[PBE] (100) K5Cl3Br2 surface (space group Immm, #71), thickness t = 6.7 Å: electron affinity = 1.0 eV
[HSE06+D3(BJ)] (100) InGaSb2 surface (space group Pmn21, #31), thickness t = 4.4 Å: electron affinity = 3.5 eV